{"formula": "amorphous InGaZnO4 generated with a cooling rate of 270 K/ps", "case": "O atom (bonded to 2 In, 1 Ga and 1 Zn; 3.66 Å from the defect) at interstitial H (charge -1; as a hydroxyl; nearest metals Ga at 2.5 Å, Ga at 2.6 Å, Zn at 2.6 Å, Ga at 2.8 Å and Zn at 2.9 Å)", "xc": "r2SCAN meta-GGA", "remark": "not checked against measurements; a learned potential made the glass; it may ionize in a larger cell; metals trap two of the electrons, and in HSE06 such forms are almost never as stable as charge +1; without the cell's charged background, about 0.2 eV higher per unit of positive charge; with the core hole its sign may differ", "O 1s binding energy shift in the initial-state approximation, relative to the O mean in the pristine film [eV]": 0.02, "initial-state chemical shift of the O 1s XPS binding energy from the same atom's defect-free value [eV]": 0.00}